Computed values

* rhombohedral strontium hexafluorotitanate (SrTiF6) [#166], -1.5% biaxial strain in the (0001) plane: MACE-MPA-0 (machine-learned potential) energy relative to the unstrained cell 2.169 meV/atom, mean in-plane stress, positive in tension -1.774 GPa
* cubic CaCd3F8 [#221]: PET-OMAD-S (machine-learned potential) shear modulus (Hill average) 31.01 GPa, Young's modulus (Hill average) 84.47 GPa, highest zone-centre vibration of the computed cell 388.7 cm⁻¹, energy of mixing from CaF2 and CdF2 in the Fm-3m structure 0.844 meV/atom, Poisson's ratio (Hill average) 0.362, longitudinal speed of sound in a polycrystal 5.069 km/s
* orthorhombic ordered HfSn0.5Si0.5O4 [#35], on the lattice of Hf2SnTiO8: PET-OMat-S (machine-learned potential) lowest optical phonon at the zone centre (negative if imaginary) 82.59 cm⁻¹
* tetragonal Rb2AgNbO4 [#121]: LDA (remark: doubtful: it includes the strain energy of another functional's geometry) energy of formation -1.99 eV per atom
* TiCuGa2 [P4/mmm]: r2SCAN resistivity from phonons at 300 K (in the basal plane) 14.66 μΩ cm, resistivity from phonons at 300 K (along c) 10.06 μΩ cm, electron-phonon coupling constant λ 0.219, electrons' mean free path at 300 K 11.85 nm
* tetragonal ordered Ba0.5Ca0.5SbN [#115]: rev-vdW-DF2 (remark: doubtful: it includes the strain energy of another functional's geometry) energy of formation -0.35 eV per atom
* Mg4Pt2InAl [P-6m2]: LDA energy of formation -0.64 eV per atom
* rhombohedral ordered Ge0.375Si0.625 [#160], +1.6% uniaxial strain along [0001]: PBEsol volume 21.2 Å³ per atom
* monoclinic Na2Ag3F4Br [#8]: LDA energy of formation -1.55 eV per atom
* monoclinic ordered Hg0.25Zn0.75Te0.75S0.25 [#8]: r2SCAN mean electron mass 0.10 electron masses
* tetragonal Mg3Y2Sc [#123]: r2SCAN elastic constant C33 62.97 GPa, elastic constant C44 49.33 GPa, Poisson's ratio (Hill average) 0.247
* monoclinic Tl2Pb2S3 [#12]: vdW-DF-cx volume 28.1 Å³ per atom